DFT results

Si on Zn's site with added H near the interface of amorphous HfO2 on amorphous InGaZn4O7, 2.3 Å into the amorphous InGaZn4O7 from interface 1 by HISS (remark: one site in one model; shallow levels aren't counted) => stable defect charge from VBM to CBM of amorphous InGaZn<sub>4</sub>O<sub>7</sub> 3 e